1. diffusion of the pair of substitutional As and a vacancy on Si sites along the Σ5 (310)[001] symmetric tilt grain boundary in diamond-cubic Si, q = 0 e: r2SCAN (remark: not checked against measurements) segregation energy from the same defect in bulk Si (negative if bound) -1.07 eV